formula, space group, system, functional, remark, "b(⁹¹Zr) (axial hf coupling, A∥ = a + 2b) [MHz]"
monoclinic ZrO2, P21/c, "F on O's site next to Nb on Zr's site, charge +1, spin 1/2, on the O site with 3 Zr at a mean 2.09 Å, about C1 symmetry, nucleus: Zr with 7 O at 2.05 to 2.26 Å, 3.4 Å from the atom with the most spin", PBEsol on HSE06 geometries, hardly checked against measurements for such a metal; the isotropic part lacks core polarization, -0.64